{"compound": "Sn3S2Se", "space_group": "Immm, No. 71", "system": "(100) biaxial strain, ε = -3%", "method": "revPBE", "remark": "doubtful: so small a gap may close between the k-points", "calculated energy gap [eV]": 0.07}